Computed values

CaBiO3 (P21/c), (010) surface, 12.0 Å film by HISS (remark: doubtful: it includes the strain energy of another functional's geometry) -> surface energy 0.45 J m-2
Cu5Si (Cm, No. 8), neutral Si_{Cu} center (site 3 of 5), Cu-rich environment, 36 atoms per supercell by DFT (LDA) (remark: doubtful: it includes the strain energy of another functional's geometry) -> defect formation energy 0.25 eV
KIO2F2 (100) surface (Pca2_1, No. 29), 12.4 Å thick by hybrid DFT (HSE06) -> surface energy 0.21 J m-2
Ni6CoPt (P-6m2, No. 187) by hybrid DFT (HSE06) (remark: doubtful: the cell isn't fully relaxed) -> volume 12.2 Å³/atom